DFT results

Within r2SCAN meta-GGA, Cs3CdH5 (space group I4/mcm) is found to have a mean Bader charge (Cs) of 0.79 e, a mean Bader charge (Cd) of 0.51 e and a mean Bader charge (H) of -0.57 e.